[PBEsol] La-Cu-Zn compound La3Cu2Zn7 (space group C2/m) (remark: doubtful: it relaxed to a cell whose proportions differ from the given one's by over 8%): density of states within about 0.4 eV of the Fermi energy = 0.617 states/eV per atom, G_VRH = 26.51 GPa, polycrystalline Young's modulus (Hill) = 71.39 GPa, elastic constant C11 = 112.5 GPa, elastic constant C12 = 57.53 GPa, elastic constant C13 = 60.55 GPa
[LDA] L12 FePt3 (space group Pm-3m), Mg substituting for Fe, 1 in 8 (remark: not the ground state): density of states within about 0.4 eV of the Fermi energy = 1.020 states/eV per atom, spin polarization ratio near the Fermi energy = -32.55 %, cell spin magnetic moment = 28.94 μB, largest local spin magnetic moment μ_spin = 3.155 μB
[optB88-vdW] Zr-Pt-Ga compound ZrPtGa (space group P-62m): density of states within about 0.4 eV of the Fermi energy = 0.376 states/eV per atom
[optB86b-vdW] Ru-Pt compound RuPt8 (space group I4/mmm): density of states within about 0.4 eV of the Fermi energy = 1.536 states/eV per atom
[HSE06+D3(BJ)] titanium platinum selenide TiPt4Se10 (space group P-3m1), point defect Ga_Pt (site 1 of 2), 1 in 12: density of states within about 0.4 eV of the Fermi energy = 0.153 states/eV per atom
[WC] L12 Pd3Ti: density of states within about 0.4 eV of the Fermi energy = 0.888 states/eV per atom
[PBEsol] YMo6Se8 (space group R-3), neutral Y interstitial, 30-atom cell: density of states within about 0.4 eV of the Fermi energy = 0.235 states/eV per atom
[TM] Nb-V compound Nb3V (space group Fm-3m), point defect Va_Nb^{0} (next to 4 Nb and 4 V), 32-atom cell: density of states within about 0.4 eV of the Fermi energy = 1.421 states/eV per atom
[r2SCAN+SOC] Zr4Au3In (space group P4/mmm): density of states within about 0.4 eV of the Fermi energy = 0.911 states/eV per atom
[SOGGA] cobalt palladium copper selenide Co3Pd2CuSe8 (space group R3m), point defect Pt_Pd (4-fold site), 1 in 4: density of states within about 0.4 eV of the Fermi energy = 0.506 states/eV per atom
[HSE06] Sr2MgZn (space group Fm-3m): density of states within about 0.4 eV of the Fermi energy = 0.696 states/eV per atom
[r2SCAN] manganese cobalt silicide MnCo2Si (space group P4/mmm), point defect V_Co^{0}, 32-atom cell: density of states within about 0.4 eV of the Fermi energy = 0.399 states/eV per atom, cell spin magnetic moment = 37.08 μB, largest local spin magnetic moment μ_spin = 3.241 μB
[HSE06] Rh-Zn compound RhZn7 (space group Fm-3m), point defect Rh_Zn^{0} (next to 12 Zn), 32-atom cell: density of states within about 0.4 eV of the Fermi energy = 0.305 states/eV per atom
[r2SCAN-L] zirconium telluride Zr7Te (space group Fm-3m): density of states within about 0.4 eV of the Fermi energy = 1.204 states/eV per atom
[SCAN+rVV10] potassium iron oxide KFeO3 (space group R-3m): density of states within about 0.4 eV of the Fermi energy = 0.365 states/eV per atom
[r2SCAN] Nb-Cu compound Nb4Cu3 (space group Cmmm), point defect Pt_Cu, 1 in 12: density of states within about 0.4 eV of the Fermi energy = 0.850 states/eV per atom
[r2SCAN] AlIn2N2As (space group P3m1), point defect S_As, 1 in 4: density of states within about 0.4 eV of the Fermi energy = 0.065 states/eV per atom
[r2SCAN] Nb-V-Pt compound Nb6VPt (space group I4/mmm), point defect Nb_Pt^{0}, 32-atom cell: density of states within about 0.4 eV of the Fermi energy = 0.976 states/eV per atom
[HSE06+D3(BJ)] tin titanium niobium sulfide SnTiNb2S8 (space group C2) (remark: doubtful: the cell's symmetry or starting geometry may have kept it from a lower structure): density of states within about 0.4 eV of the Fermi energy = 0.301 states/eV per atom
[TASK] scandium gallium silicide Sc4Ga3Si (space group Pmm2): density of states within about 0.4 eV of the Fermi energy = 0.597 states/eV per atom
[r2SCAN+rVV10] indium gallium telluride In2GaTe3 (space group P-3m1), point defect Sn_Ga, 1 in 4: density of states within about 0.4 eV of the Fermi energy = 0.429 states/eV per atom
[optB86b-vdW] ruthenium iridium oxide RuIrO4 (space group Cmmm), point defect V_O^{0} (next to 2 Ir and 1 Ru), 24-atom cell: density of states within about 0.4 eV of the Fermi energy = 0.559 states/eV per atom
[PBEsol] La-Ta-Sn compound LaTa6Sn6 (space group P6/mmm): density of states within about 0.4 eV of the Fermi energy = 0.383 states/eV per atom
[optB88-vdW] scandium palladium silicide ScPdSi (space group P31m): density of states within about 0.4 eV of the Fermi energy = 0.550 states/eV per atom
[PBEsol] Ni-Au-In compound Ni2AuIn2 (space group P4/mbm), point defect Zn_In, 1 in 12: density of states within about 0.4 eV of the Fermi energy = 0.531 states/eV per atom
[PBEsol+SOC] Mn-Fe compound MnFe (space group P-3m1): density of states within about 0.4 eV of the Fermi energy = 1.163 states/eV per atom, enthalpy of mixing ΔH_mix with respect to pure P6/mmm iron and P6/mmm manganese = -41.91 meV atom⁻¹
[HSE06] niobium silicide Nb3Si2 (space group P4/mbm), point defect Pt_Si, 1 in 12: density of states within about 0.4 eV of the Fermi energy = 0.368 states/eV per atom
[HSE06+D3(BJ)] tantalum palladium selenide Ta2PdSe6 (space group C2/m): density of states within about 0.4 eV of the Fermi energy = 0.110 states/eV per atom
[vdW-DF3-opt2] YScTi2V2Ir4 (space group C222): density of states within about 0.4 eV of the Fermi energy = 0.809 states/eV per atom, ΔH_mix relative to YTiVIr2 (I-4m2) and ScTiVIr2 (I-4m2) = 2.698 meV atom⁻¹
[vdW-DF3-opt1] hafnium nickel antimonide HfNi6Sb (space group P4/mmm), point defect Ta_Hf, 1 in 4: density of states within about 0.4 eV of the Fermi energy = 0.568 states/eV per atom
[LDA] Ca-Zn-In compound Ca4Zn3In (space group I4/mmm) (remark: doubtful): density of states within about 0.4 eV of the Fermi energy = 0.651 states/eV per atom
[HSEsol] zirconium niobium nitride ZrNb5N6 (space group P-6m2): density of states within about 0.4 eV of the Fermi energy = 0.176 states/eV per atom